Computed values

We ran r²SCAN+U on NiMnGe₂O₆ (R-3) and found that its overpotential of oxygen evolution is 0.57 V, its free energy of the step from OH to O is 1.80 eV and its free energy of adsorbed OH is 0.83 eV.

When YSb4I15 (P-1) is calculated with r²SCAN+D3, the formation energy is -0.62 eV/atom.